Formula & Space group & Case & Theory & Remark & Specific surface energy [J m-2] \\
\hline
tetragonal Ge2 Mo1 Ti2 & P4/mbm & (100) facet, 13.2 Å film & r2SCAN & - & 2.34 \\
tetragonal F2 O3 Sr2 Ti1 & P4/nmm & (100) facet, 7.5 Å film & r2SCAN+D3(BJ) & - & 0.83 \\
tetragonal Ag1 Pt1 Y2 & P4/mmm & (110) facet, 7.4 Å film & r2SCAN+SOC & - & 1.07 \\
orthorhombic Cl1 Gd1 O3 Se1 & Pnma & (010) facet, 3.5 Å film & HISS & doubtful: it includes the strain energy of another functional's geometry & 0.47 \\
ZrMnPt2 & I4/mmm & (100) surface, 8.0 Å film & LDA & doubtful: it includes the strain energy of another functional's geometry & 2.55 \\
tetragonal Pt1 Rh4 & I4/m & (100) facet, 9.0 Å film & PET-OMat-S (machine-learned potential) & - & 2.34 \\
TlCl & Fm-3m & (001) surface, 12.7 Å film & PBEsol & - & 0.07 \\
orthorhombic dicopper tin trisulfide & Fdd2 & (010) facet, 5.7 Å film & r2SCAN+SOC & doubtful: it includes the strain energy of another functional's geometry & 0.50 \\